| crystal | symmetry | system | theory | remark | result |
|---|---|---|---|---|---|
| Mn2Co4AlSn | C2/m | - | PBEsol | - | mean atomic volume 12.0 A^3/atom |
| Sc4FeRuPd2 | P4/mmm | - | r2SCAN | - | DOS within ~0.4 eV of E<sub>F</sub> 0.325 states/eV per atom; ΔH<sub>mix</sub> relative to Sc<sub>2</sub>RuPd (P4/mmm) and Sc<sub>2</sub>FePd (P4/mmm) 5.550 meV per atom |
| AgCu<sub>4</sub>Al<sub>3</sub> | P3m1, no. 156 | (11-20) slab, slab thickness = 4.1 Å | PBEsol | - | work function φ 4.46 eV |
| Sn<sub>3</sub>Ge<sub>6</sub>Si | Cm, no. 8 | tin-site aluminum (site 1 of 3), 1/9 substitution | PBEsol | - | ΔE<sub>sub</sub> 0.16 eV |
| BaRhBiO6 | P312 | - | HSE06 | doubtful | computed largest eigenvalue gap in the neighborhood of the Fermi level 1.200 eV |
| Mg2RhAu | Fm-3m | (110) surface, 4.5 Å film | PBEsol | - | work function φ 3.85 eV |
| IrSnSe | P2<sub>1</sub>/c, no. 14 | (110) slab, slab thickness = 8.6 Å | PBEsol | - | surface energy γ 1.46 J m⁻² |
| HfPt2S6 | R-3 | - | vdW-DF3-opt1 | - | directionally averaged hole effective mass (harmonic mean) 1.243 m_e |
| Ba<sub>2</sub>SrCaO<sub>4</sub> | P4/mmm, no. 123 | - | PBEsol | - | orientationally averaged electronic relative permittivity ε<sub>r</sub>,∞ 4.123; static refractive index n(0) averaged over directions 2.031 |
| Fe5AlSi4 | P4/mmm | - | LDA | - | DOS within ~0.2 eV of E<sub>F</sub> 0.378 states/eV per atom |
| B19 WIr | - | (110) slab, slab thickness = 8.2 Å | PET-MAD-S 1.6 (machine-learned potential) | - | surface energy γ 3.46 J m⁻² |
| Y<sub>8</sub>Al | I4/mmm, no. 139 | (100) slab, slab thickness = 10.4 Å | AM05 | doubtful: it includes the strain energy of another functional's geometry | surface energy γ 1.26 J m⁻² |
| SrCa<sub>2</sub>YPd | P4/mmm, no. 123 | neutral strontium interstitial, 30-atom supercell, referenced to the pure elements | r2SCAN | - | defect formation enthalpy ΔH<sub>f</sub> 0.72 eV |
| SrNiSi<sub>2</sub> | R3m, no. 160 | - | r2SCAN | - | DOS within ~0.2 eV of E<sub>F</sub> 0.307 states/eV per atom; Fermi-surface average of v<sub>F</sub> 4.857 10⁵ m/s |
| MgSc<sub>2</sub>In | Cmcm, no. 63 | indium-site lead, 1/12 substitution | mBEEF | - | DOS within ~0.4 eV of E<sub>F</sub> 0.724 states/eV per atom |
| Sr<sub>2</sub>PdO<sub>3</sub> | Immm, no. 71 | (001) slab, slab thickness = 12.7 Å | r2SCAN | - | surface energy γ 0.73 J m⁻² |
| BaSr | P6<sub>3</sub>/mmc, no. 194 | barium-site lanthanum, 1/18 substitution | r2SCAN+D3(BJ)-ATM | - | DOS within ~0.4 eV of E<sub>F</sub> 1.494 states/eV per atom |
| Y<sub>3</sub>C | R-3m, no. 166 | (11-20) slab, slab thickness = 5.3 Å | HSE06 | - | work function φ 2.99 eV |
| Li<sub>2</sub>HgBr<sub>4</sub> | P-42m, no. 111 | - | HSE06 | - | computed largest eigenvalue gap in the neighborhood of the Fermi level 3.341 eV; computed energy of the lowest unoccupied state relative to the highest occupied state 3.341 eV |
| CrPd3Cu3 | P63/m | (0001) surface, 4.4 Å film | r2SCAN | not the ground state | work function φ 4.91 eV |
| Al2B4N5P | P1 | C substituting for N (site 2 of 3), 1 in 15 | rev-vdW-DF2 | doubtful: the cell isn't fully relaxed | computed largest eigenvalue gap in the neighborhood of the Fermi level 1.514 eV; computed energy of the lowest unoccupied state relative to the highest occupied state 0.000 eV |
| RhTeBr | P3m1, no. 156 | two-dimensional (2D) nanosheet, 4 ML | rVV10 | - | cleavage energy 0.54 J m⁻² |
| Hf<sub>2</sub>WSi<sub>2</sub> | P4/mbm, no. 127 | (100) slab, slab thickness = 9.9 Å | HSE06 | - | work function φ 4.12 eV |
| ZrP<sub>2</sub>O<sub>6</sub>F<sub>2</sub> | P-3, no. 147 | neutral fluorine interstitial, 33-atom supercell | HSE06+D3(BJ) | - | computed energy of the lowest unoccupied state relative to the highest occupied state 0.288 eV; maximum site-projected spin moment 0.149 Bohr magnetons |